Calculations on HgHCl [P4/nmm] with r2SCAN+D4 yield a lattice energy of 65.7 kJ mol⁻¹. Calculations on HgGaCl4 [P-1] with PBE+D3 yield a lattice energy of 195.0 kJ mol⁻¹. Calculations on B<sub>2</sub>H<sub>5</sub>Cl [P2<sub>1</sub>/m] with r2SCAN+rVV10 yield a lattice energy of 34.0 kJ mol⁻¹. With r2SCAN+rVV10, we obtain for Hg<sub>3</sub>Ga<sub>2</sub>Br<sub>8</sub> [P-1] a lattice energy of 273.1 kJ mol⁻¹. With r2SCAN+D4, we obtain for P<sub>2</sub>S<sub>18</sub> [P-1] a lattice energy of 157.8 kJ mol⁻¹. With r2SCAN+D4, we obtain for PtP4F12 [I-43m] a lattice energy of 86.2 kJ mol⁻¹. Calculations on HgC2H6 [Pnnm] with r2SCAN+D3 yield a lattice energy of 51.2 kJ mol⁻¹. With r2SCAN+D4, we obtain for N2IO6Br [P1] a lattice energy of 68.8 kJ mol⁻¹. With r2SCAN+D4, we obtain for WOF4 [P-1] a lattice energy of 76.0 kJ mol⁻¹. With PBE+D3, we obtain for CCl<sub>4</sub> [I-42m] a lattice energy of 42.8 kJ mol⁻¹. With r2SCAN+rVV10, we obtain for MgC<sub>2</sub>O<sub>4</sub>Cl<sub>2</sub> [C2] a lattice energy of 192.2 kJ mol⁻¹. With r2SCAN+D4, we obtain for SCl2 [P212121] a lattice energy of 46.1 kJ mol⁻¹ and a lattice energy E<sub>latt</sub> excluding the dispersion term of 24.3 kJ mol⁻¹. With r2SCAN+rVV10, we obtain for ZrCCl<sub>8</sub> [P-1] a lattice energy of 142.4 kJ mol⁻¹. With r2SCAN+rVV10, we obtain for Se<sub>3</sub>I<sub>2</sub>Br<sub>2</sub> [P-1] a lattice energy of 254.0 kJ mol⁻¹. Calculations on PBrCl2 [Pnma] with r2SCAN+D4 yield a lattice energy of 46.6 kJ mol⁻¹ and a lattice energy E<sub>latt</sub> excluding the dispersion term of 19.4 kJ mol⁻¹. With r2SCAN+D4, we obtain for Pt2COCl4 [P-1] a lattice energy of 176.0 kJ mol⁻¹.